| formula | space group | theory | atomic volume [Å^3/atom] |
|---|---|---|---|
| TlHHfF6 | P1 | HSE12 | 19.8 |